Computed values

potassium aluminate (space group P-3m1) / HSE06+BSE / E_b^exc of the direct-exciton ground state 0.710 eV / energy of the first bright exciton 5.800 eV / RI at 589 nm (incl. excitons) 1.790; vs measured: KAlO2 (cubic, Fd-3m): refractive index 1.603 (single crystal, at 589 nm)
Al2ScPd3 (space group P4/mmm) / HSE06 hybrid DFT (remark: doubtful: it includes the strain energy of another functional's geometry) / formation energy from the elements -1.05 eV per atom